According to binary-encounter-Bethe (BEB) theory on Hartree-Fock orbitals with an ωB97M-V threshold, gaseous GaMe2(iBu) (name: isobutyldimethylgallium) (remark: not checked against measurements) has an electron-impact ionisation rate coefficient for Maxwellian electrons at kT = 2 eV of 4.2e-16 m³/s, an electron-impact ionisation rate coefficient for Maxwellian electrons at kT = 3 eV of 3.5e-15 m³/s, an electron-impact ionisation rate coefficient for Maxwellian electrons at kT = 5 eV of 2.4e-14 m³/s and an electron-impact ionisation rate coefficient for Maxwellian electrons at kT = 10 eV of 1.3e-13 m³/s.

At the binary-encounter-Bethe (BEB) theory on Hartree-Fock orbitals with an ωB97M-V threshold level, gaseous FeCl3 (name: iron trichloride) (remark: not checked against measurements; Hartree-Fock's electronic state may differ from DFT's) shows an electron-impact ionisation rate coefficient for Maxwellian electrons at kT = 2 eV of 1.3e-16 m³/s, an electron-impact ionisation rate coefficient for Maxwellian electrons at kT = 3 eV of 1.5e-15 m³/s, an electron-impact ionisation rate coefficient for Maxwellian electrons at kT = 5 eV of 1.3e-14 m³/s and an electron-impact ionisation rate coefficient for Maxwellian electrons at kT = 10 eV of 7.4e-14 m³/s.

At the binary-encounter-Bethe (BEB) theory on Hartree-Fock orbitals with an ωB97M-V threshold level, gaseous AsCl3 (name: arsenic trichloride) (remark: not checked against measurements) shows an electron-impact ionisation rate coefficient for Maxwellian electrons at kT = 2 eV of 1.9e-16 m³/s, an electron-impact ionisation rate coefficient for Maxwellian electrons at kT = 3 eV of 2e-15 m³/s, an electron-impact ionisation rate coefficient for Maxwellian electrons at kT = 5 eV of 1.5e-14 m³/s and an electron-impact ionisation rate coefficient for Maxwellian electrons at kT = 10 eV of 8.4e-14 m³/s.

At the binary-encounter-Bethe (BEB) theory on Hartree-Fock orbitals with an ωB97M-V threshold level, gaseous Zr(CF3)Cl3 (name: trichloro(trifluoromethyl)zirconium) (remark: not checked against measurements; Hartree-Fock's electronic state may differ from DFT's) shows an electron-impact ionisation rate coefficient for Maxwellian electrons at kT = 2 eV of 1.2e-16 m³/s, an electron-impact ionisation rate coefficient for Maxwellian electrons at kT = 3 eV of 1.5e-15 m³/s, an electron-impact ionisation rate coefficient for Maxwellian electrons at kT = 5 eV of 1.4e-14 m³/s and an electron-impact ionisation rate coefficient for Maxwellian electrons at kT = 10 eV of 8.8e-14 m³/s.

At the binary-encounter-Bethe (BEB) theory on Hartree-Fock orbitals with an ωB97M-V threshold level, gaseous SiCl3(O2CH) (name: trichloro(formato)silane) (remark: not checked against measurements) shows an electron-impact ionisation rate coefficient for Maxwellian electrons at kT = 2 eV of 1.4e-16 m³/s, an electron-impact ionisation rate coefficient for Maxwellian electrons at kT = 3 eV of 1.6e-15 m³/s, an electron-impact ionisation rate coefficient for Maxwellian electrons at kT = 5 eV of 1.4e-14 m³/s and an electron-impact ionisation rate coefficient for Maxwellian electrons at kT = 10 eV of 8.7e-14 m³/s.

According to binary-encounter-Bethe (BEB) theory on Hartree-Fock orbitals with an ωB97M-V threshold, gaseous AgO (name: silver monoxide) (remark: not checked against measurements; Hartree-Fock's electronic state may differ from DFT's) has an electron-impact ionisation rate coefficient for Maxwellian electrons at kT = 2 eV of 1.7e-16 m³/s, an electron-impact ionisation rate coefficient for Maxwellian electrons at kT = 3 eV of 1.3e-15 m³/s, an electron-impact ionisation rate coefficient for Maxwellian electrons at kT = 5 eV of 8.1e-15 m³/s and an electron-impact ionisation rate coefficient for Maxwellian electrons at kT = 10 eV of 4.2e-14 m³/s.

At the binary-encounter-Bethe (BEB) theory on Hartree-Fock orbitals with an ωB97M-V threshold level, gaseous Mo(C4H6)(CO) (name: (butadiene)(carbonyl)molybdenum) (remark: not checked against measurements; Hartree-Fock's electronic state may differ from DFT's) shows an electron-impact ionisation rate coefficient for Maxwellian electrons at kT = 2 eV of 2e-15 m³/s, an electron-impact ionisation rate coefficient for Maxwellian electrons at kT = 3 eV of 9.6e-15 m³/s, an electron-impact ionisation rate coefficient for Maxwellian electrons at kT = 5 eV of 4.1e-14 m³/s and an electron-impact ionisation rate coefficient for Maxwellian electrons at kT = 10 eV of 1.6e-13 m³/s.

According to binary-encounter-Bethe (BEB) theory on Hartree-Fock orbitals with an ωB97M-V threshold, gaseous GeH(NMe2)2 (name: bis(dimethylamido)hydridogermanium) (remark: not checked against measurements) has an electron-impact ionisation rate coefficient for Maxwellian electrons at kT = 2 eV of 9.1e-16 m³/s, an electron-impact ionisation rate coefficient for Maxwellian electrons at kT = 3 eV of 5.2e-15 m³/s, an electron-impact ionisation rate coefficient for Maxwellian electrons at kT = 5 eV of 2.8e-14 m³/s and an electron-impact ionisation rate coefficient for Maxwellian electrons at kT = 10 eV of 1.4e-13 m³/s.

At the binary-encounter-Bethe (BEB) theory on Hartree-Fock orbitals with an ωB97M-V threshold level, gaseous CH2F2 (name: difluoromethane) (remark: not checked against measurements; its ionization threshold is unsure) shows an electron-impact ionisation rate coefficient for Maxwellian electrons at kT = 2 eV of 1.3e-17 m³/s, an electron-impact ionisation rate coefficient for Maxwellian electrons at kT = 3 eV of 1.9e-16 m³/s, an electron-impact ionisation rate coefficient for Maxwellian electrons at kT = 5 eV of 2.1e-15 m³/s and an electron-impact ionisation rate coefficient for Maxwellian electrons at kT = 10 eV of 1.7e-14 m³/s.

At the binary-encounter-Bethe (BEB) theory on Hartree-Fock orbitals with an ωB97M-V threshold level, gaseous AuBr3 (name: gold tribromide) (remark: not checked against measurements; its ionization threshold is unsure; Hartree-Fock's electronic state may differ from DFT's) shows an electron-impact ionisation rate coefficient for Maxwellian electrons at kT = 2 eV of 4.1e-16 m³/s, an electron-impact ionisation rate coefficient for Maxwellian electrons at kT = 3 eV of 3.6e-15 m³/s, an electron-impact ionisation rate coefficient for Maxwellian electrons at kT = 5 eV of 2.4e-14 m³/s and an electron-impact ionisation rate coefficient for Maxwellian electrons at kT = 10 eV of 1.2e-13 m³/s.

At the binary-encounter-Bethe (BEB) theory on Hartree-Fock orbitals with an ωB97M-V threshold level, gaseous SF4Cl (name: chlorotetrafluorosulfur) (remark: not checked against measurements) shows an electron-impact ionisation rate coefficient for Maxwellian electrons at kT = 2 eV of 5.5e-17 m³/s, an electron-impact ionisation rate coefficient for Maxwellian electrons at kT = 3 eV of 6.2e-16 m³/s, an electron-impact ionisation rate coefficient for Maxwellian electrons at kT = 5 eV of 5.6e-15 m³/s and an electron-impact ionisation rate coefficient for Maxwellian electrons at kT = 10 eV of 3.9e-14 m³/s.

According to binary-encounter-Bethe (BEB) theory on Hartree-Fock orbitals with an ωB97M-V threshold, gaseous CaCl (name: calcium monochloride) (remark: not checked against measurements) has an electron-impact ionisation rate coefficient for Maxwellian electrons at kT = 2 eV of 2.6e-15 m³/s, an electron-impact ionisation rate coefficient for Maxwellian electrons at kT = 3 eV of 9.8e-15 m³/s, an electron-impact ionisation rate coefficient for Maxwellian electrons at kT = 5 eV of 3.3e-14 m³/s and an electron-impact ionisation rate coefficient for Maxwellian electrons at kT = 10 eV of 1e-13 m³/s.

At the binary-encounter-Bethe (BEB) theory on Hartree-Fock orbitals with an ωB97M-V threshold level, gaseous AlOF (name: fluorooxoaluminium) (remark: not checked against measurements) shows an electron-impact ionisation rate coefficient for Maxwellian electrons at kT = 2 eV of 1.4e-16 m³/s, an electron-impact ionisation rate coefficient for Maxwellian electrons at kT = 3 eV of 1.1e-15 m³/s, an electron-impact ionisation rate coefficient for Maxwellian electrons at kT = 5 eV of 7.2e-15 m³/s and an electron-impact ionisation rate coefficient for Maxwellian electrons at kT = 10 eV of 3.6e-14 m³/s.

According to binary-encounter-Bethe (BEB) theory on Hartree-Fock orbitals with an ωB97M-V threshold, gaseous InF2I (name: difluoroiodoindium) (remark: not checked against measurements) has an electron-impact ionisation rate coefficient for Maxwellian electrons at kT = 2 eV of 2.1e-16 m³/s, an electron-impact ionisation rate coefficient for Maxwellian electrons at kT = 3 eV of 1.8e-15 m³/s, an electron-impact ionisation rate coefficient for Maxwellian electrons at kT = 5 eV of 1.2e-14 m³/s and an electron-impact ionisation rate coefficient for Maxwellian electrons at kT = 10 eV of 6.3e-14 m³/s.

According to binary-encounter-Bethe (BEB) theory on Hartree-Fock orbitals with an ωB97M-V threshold, gaseous Ru(C4H6)(CO)2 (name: (butadiene)dicarbonylruthenium) (remark: not checked against measurements; Hartree-Fock's electronic state may differ from DFT's) has an electron-impact ionisation rate coefficient for Maxwellian electrons at kT = 2 eV of 6.6e-16 m³/s, an electron-impact ionisation rate coefficient for Maxwellian electrons at kT = 3 eV of 4.4e-15 m³/s, an electron-impact ionisation rate coefficient for Maxwellian electrons at kT = 5 eV of 2.6e-14 m³/s and an electron-impact ionisation rate coefficient for Maxwellian electrons at kT = 10 eV of 1.3e-13 m³/s.

According to binary-encounter-Bethe (BEB) theory on Hartree-Fock orbitals with an ωB97M-V threshold, gaseous AlH(SH) (name: hydrido(sulfanyl)aluminium) (remark: not checked against measurements) has an electron-impact ionisation rate coefficient for Maxwellian electrons at kT = 2 eV of 6.1e-16 m³/s, an electron-impact ionisation rate coefficient for Maxwellian electrons at kT = 3 eV of 3.6e-15 m³/s, an electron-impact ionisation rate coefficient for Maxwellian electrons at kT = 5 eV of 1.8e-14 m³/s and an electron-impact ionisation rate coefficient for Maxwellian electrons at kT = 10 eV of 7.5e-14 m³/s.

According to binary-encounter-Bethe (BEB) theory on Hartree-Fock orbitals with an ωB97M-V threshold, gaseous Hf(SH)4 (name: tetrakis(sulfanyl)hafnium) (remark: not checked against measurements; Hartree-Fock's electronic state may differ from DFT's) has an electron-impact ionisation rate coefficient for Maxwellian electrons at kT = 2 eV of 6.2e-16 m³/s, an electron-impact ionisation rate coefficient for Maxwellian electrons at kT = 3 eV of 5.1e-15 m³/s, an electron-impact ionisation rate coefficient for Maxwellian electrons at kT = 5 eV of 3.2e-14 m³/s and an electron-impact ionisation rate coefficient for Maxwellian electrons at kT = 10 eV of 1.5e-13 m³/s.

According to binary-encounter-Bethe (BEB) theory on Hartree-Fock orbitals with an ωB97M-V threshold, gaseous VBr2 (name: vanadium dibromide) (remark: not checked against measurements; Hartree-Fock's electronic state may differ from DFT's; may be too high, from the shift of the highest orbital) has an electron-impact ionisation rate coefficient for Maxwellian electrons at kT = 2 eV of 8.2e-16 m³/s, an electron-impact ionisation rate coefficient for Maxwellian electrons at kT = 3 eV of 5.5e-15 m³/s, an electron-impact ionisation rate coefficient for Maxwellian electrons at kT = 5 eV of 2.9e-14 m³/s and an electron-impact ionisation rate coefficient for Maxwellian electrons at kT = 10 eV of 1.2e-13 m³/s.

At the binary-encounter-Bethe (BEB) theory on Hartree-Fock orbitals with an ωB97M-V threshold level, gaseous GaH2Me (name: dihydrido(methyl)gallium) (remark: not checked against measurements) shows an electron-impact ionisation rate coefficient for Maxwellian electrons at kT = 2 eV of 1.7e-16 m³/s, an electron-impact ionisation rate coefficient for Maxwellian electrons at kT = 3 eV of 1.4e-15 m³/s, an electron-impact ionisation rate coefficient for Maxwellian electrons at kT = 5 eV of 9.6e-15 m³/s and an electron-impact ionisation rate coefficient for Maxwellian electrons at kT = 10 eV of 5e-14 m³/s.

According to binary-encounter-Bethe (BEB) theory on Hartree-Fock orbitals with an ωB97M-V threshold, gaseous RuMe4 (name: tetramethylruthenium) (remark: not checked against measurements; Hartree-Fock's electronic state may differ from DFT's; may be too high, from the shift of the highest orbital) has an electron-impact ionisation rate coefficient for Maxwellian electrons at kT = 2 eV of 1.5e-15 m³/s, an electron-impact ionisation rate coefficient for Maxwellian electrons at kT = 3 eV of 8e-15 m³/s, an electron-impact ionisation rate coefficient for Maxwellian electrons at kT = 5 eV of 3.8e-14 m³/s and an electron-impact ionisation rate coefficient for Maxwellian electrons at kT = 10 eV of 1.6e-13 m³/s.

At the binary-encounter-Bethe (BEB) theory on Hartree-Fock orbitals with an ωB97M-V threshold level, gaseous MoOBr (name: bromooxomolybdenum) (remark: not checked against measurements; Hartree-Fock's electronic state may differ from DFT's) shows an electron-impact ionisation rate coefficient for Maxwellian electrons at kT = 2 eV of 3.4e-16 m³/s, an electron-impact ionisation rate coefficient for Maxwellian electrons at kT = 3 eV of 2.5e-15 m³/s, an electron-impact ionisation rate coefficient for Maxwellian electrons at kT = 5 eV of 1.5e-14 m³/s and an electron-impact ionisation rate coefficient for Maxwellian electrons at kT = 10 eV of 7.2e-14 m³/s.

According to binary-encounter-Bethe (BEB) theory on Hartree-Fock orbitals with an ωB97M-V threshold, gaseous Se(SiH3)2 (name: bis(silyl)selenium) (remark: not checked against measurements) has an electron-impact ionisation rate coefficient for Maxwellian electrons at kT = 2 eV of 4.6e-16 m³/s, an electron-impact ionisation rate coefficient for Maxwellian electrons at kT = 3 eV of 3.5e-15 m³/s, an electron-impact ionisation rate coefficient for Maxwellian electrons at kT = 5 eV of 2.1e-14 m³/s and an electron-impact ionisation rate coefficient for Maxwellian electrons at kT = 10 eV of 1e-13 m³/s.

At the binary-encounter-Bethe (BEB) theory on Hartree-Fock orbitals with an ωB97M-V threshold level, gaseous Ni(C2H4)(CO)3 (name: tricarbonyl(ethylene)nickel) (remark: not checked against measurements; its ionization threshold is unsure; Hartree-Fock's electronic state may differ from DFT's) shows an electron-impact ionisation rate coefficient for Maxwellian electrons at kT = 2 eV of 2.9e-16 m³/s, an electron-impact ionisation rate coefficient for Maxwellian electrons at kT = 3 eV of 2e-15 m³/s, an electron-impact ionisation rate coefficient for Maxwellian electrons at kT = 5 eV of 1.3e-14 m³/s and an electron-impact ionisation rate coefficient for Maxwellian electrons at kT = 10 eV of 7.8e-14 m³/s.

At the binary-encounter-Bethe (BEB) theory on Hartree-Fock orbitals with an ωB97M-V threshold level, gaseous CoMe(CO)3 (name: tricarbonyl(methyl)cobalt) (remark: not checked against measurements; its ionization threshold is unsure; Hartree-Fock's electronic state may differ from DFT's; a ground state's spin is unsure) shows an electron-impact ionisation rate coefficient for Maxwellian electrons at kT = 2 eV of 5.8e-16 m³/s, an electron-impact ionisation rate coefficient for Maxwellian electrons at kT = 3 eV of 3.2e-15 m³/s, an electron-impact ionisation rate coefficient for Maxwellian electrons at kT = 5 eV of 1.6e-14 m³/s and an electron-impact ionisation rate coefficient for Maxwellian electrons at kT = 10 eV of 8.2e-14 m³/s.

At the binary-encounter-Bethe (BEB) theory on Hartree-Fock orbitals with an ωB97M-V threshold level, gaseous InCl3(PH3) (name: trichloro(phosphine)indium) (remark: not checked against measurements) shows an electron-impact ionisation rate coefficient for Maxwellian electrons at kT = 2 eV of 2.9e-16 m³/s, an electron-impact ionisation rate coefficient for Maxwellian electrons at kT = 3 eV of 2.9e-15 m³/s, an electron-impact ionisation rate coefficient for Maxwellian electrons at kT = 5 eV of 2.1e-14 m³/s and an electron-impact ionisation rate coefficient for Maxwellian electrons at kT = 10 eV of 1.2e-13 m³/s.

According to binary-encounter-Bethe (BEB) theory on Hartree-Fock orbitals with an ωB97M-V threshold, gaseous TaCl5(C2H4) (name: pentachloro(ethylene)tantalum) (remark: not checked against measurements; Hartree-Fock's electronic state may differ from DFT's) has an electron-impact ionisation rate coefficient for Maxwellian electrons at kT = 2 eV of 3e-16 m³/s, an electron-impact ionisation rate coefficient for Maxwellian electrons at kT = 3 eV of 3.3e-15 m³/s, an electron-impact ionisation rate coefficient for Maxwellian electrons at kT = 5 eV of 2.6e-14 m³/s and an electron-impact ionisation rate coefficient for Maxwellian electrons at kT = 10 eV of 1.5e-13 m³/s.

According to binary-encounter-Bethe (BEB) theory on Hartree-Fock orbitals with an ωB97M-V threshold, gaseous SnH3(OMe) (name: trihydrido(methoxo)tin) (remark: not checked against measurements) has an electron-impact ionisation rate coefficient for Maxwellian electrons at kT = 2 eV of 1.9e-16 m³/s, an electron-impact ionisation rate coefficient for Maxwellian electrons at kT = 3 eV of 1.7e-15 m³/s, an electron-impact ionisation rate coefficient for Maxwellian electrons at kT = 5 eV of 1.2e-14 m³/s and an electron-impact ionisation rate coefficient for Maxwellian electrons at kT = 10 eV of 6.4e-14 m³/s.

According to binary-encounter-Bethe (BEB) theory on Hartree-Fock orbitals with an ωB97M-V threshold, gaseous AsMe2(NHMe) (name: dimethyl(methylamino)arsine) (remark: not checked against measurements) has an electron-impact ionisation rate coefficient for Maxwellian electrons at kT = 2 eV of 5.6e-16 m³/s, an electron-impact ionisation rate coefficient for Maxwellian electrons at kT = 3 eV of 3.8e-15 m³/s, an electron-impact ionisation rate coefficient for Maxwellian electrons at kT = 5 eV of 2.2e-14 m³/s and an electron-impact ionisation rate coefficient for Maxwellian electrons at kT = 10 eV of 1.1e-13 m³/s.

At the binary-encounter-Bethe (BEB) theory on Hartree-Fock orbitals with an ωB97M-V threshold level, gaseous Ru(acac)(cod) (name: (acetylacetonato)(1,5-cyclooctadiene)ruthenium) (remark: not checked against measurements; Hartree-Fock's electronic state may differ from DFT's) shows an electron-impact ionisation rate coefficient for Maxwellian electrons at kT = 2 eV of 1.3e-15 m³/s, an electron-impact ionisation rate coefficient for Maxwellian electrons at kT = 3 eV of 8.6e-15 m³/s, an electron-impact ionisation rate coefficient for Maxwellian electrons at kT = 5 eV of 5.1e-14 m³/s and an electron-impact ionisation rate coefficient for Maxwellian electrons at kT = 10 eV of 2.6e-13 m³/s.

According to binary-encounter-Bethe (BEB) theory on Hartree-Fock orbitals with an ωB97M-V threshold, gaseous AlH2(NEtMe2) (name: (ethyldimethylamine)dihydridoaluminium) (remark: not checked against measurements) has an electron-impact ionisation rate coefficient for Maxwellian electrons at kT = 2 eV of 2.1e-15 m³/s, an electron-impact ionisation rate coefficient for Maxwellian electrons at kT = 3 eV of 8.7e-15 m³/s, an electron-impact ionisation rate coefficient for Maxwellian electrons at kT = 5 eV of 3.5e-14 m³/s and an electron-impact ionisation rate coefficient for Maxwellian electrons at kT = 10 eV of 1.4e-13 m³/s.

According to binary-encounter-Bethe (BEB) theory on Hartree-Fock orbitals with an ωB97M-V threshold, gaseous LaO (name: lanthanum monoxide) (remark: not checked against measurements; Hartree-Fock's electronic state may differ from DFT's) has an electron-impact ionisation rate coefficient for Maxwellian electrons at kT = 2 eV of 4e-15 m³/s, an electron-impact ionisation rate coefficient for Maxwellian electrons at kT = 3 eV of 1.3e-14 m³/s, an electron-impact ionisation rate coefficient for Maxwellian electrons at kT = 5 eV of 3.8e-14 m³/s and an electron-impact ionisation rate coefficient for Maxwellian electrons at kT = 10 eV of 1e-13 m³/s.

At the binary-encounter-Bethe (BEB) theory on Hartree-Fock orbitals with an ωB97M-V threshold level, gaseous SF3 (name: sulfur trifluoride) (remark: not checked against measurements) shows an electron-impact ionisation rate coefficient for Maxwellian electrons at kT = 2 eV of 2.7e-17 m³/s, an electron-impact ionisation rate coefficient for Maxwellian electrons at kT = 3 eV of 3e-16 m³/s, an electron-impact ionisation rate coefficient for Maxwellian electrons at kT = 5 eV of 2.9e-15 m³/s and an electron-impact ionisation rate coefficient for Maxwellian electrons at kT = 10 eV of 2.2e-14 m³/s.